Simulation summary

According to r²SCAN+rVV10, the etch step (*O)2Si(OH)2 + H3PO4(g) → (*O)Si(OH)2(OPO(OH)2) + *OH (H3PO4 breaking the Si-O back bond) on OH-terminated α-quartz SiO2(0001) (geminal silanols, 9.7 OH/nm²) (simulation box with 1.44 nm² in-plane area) (remark: charges from the smooth valence density) has a QTAIM charge of the reacting Si atom in the transition state of 3.21 e and a QTAIM charge of the reacting H atom in the transition state of 0.67 e.